DFT results

r²SCAN+rVV10 run on rhombohedral BiNiF6 in R-3, #148, As_{Bi}, 1 of 4 replaced (remark: doubtful: the run may have ended in a false, metastable or unconverged electronic or spin state) finished: density of states N(E) averaged over approximately EF ± 0.4 eV = 0.241 states/eV per atom, spin polarization around the Fermi energy = -8.86 %, total spin moment ms of the cell = 6.778 μB, largest local spin magnetic moment μ_spin = 1.762 μB
r²SCAN run on Mo3Cr2N5 in P-6m2, neutral N vacancy (next to 6 Cr), 40-atom cell finished: density of states N(E) averaged over approximately EF ± 0.4 eV = 0.587 states/eV per atom
GGA-PBEsol run on trigonal Ru2RhAl3 in P-3m1, #164, V_{Al}^{0} (next to 2 Rh and 6 Ru), 36-atom supercell finished: density of states N(E) averaged over approximately EF ± 0.4 eV = 0.705 states/eV per atom
r²SCAN+rVV10 run on orthorhombic ScTiNi in Pnma, #62 finished: density of states N(E) averaged over approximately EF ± 0.4 eV = 0.723 states/eV per atom